Computed values

Compound  Symmetry  System  Theory  Remark  Top optical phonon [cm-1]
cubic TiCo3B  Pm-3m  -  PBEsol  without LO-TO splitting  759
tetragonal RbK2H2F  I4/mmm  biaxially strained by +0.75% in the (001) plane  r2SCAN  without LO-TO splitting  765
BeAu2I3Br  Cm  -  r2SCAN  without LO-TO splitting  563
tetragonal barium orthogermanate (Ba2GeO4)  I4/mmm  -  HISS  without LO-TO splitting  572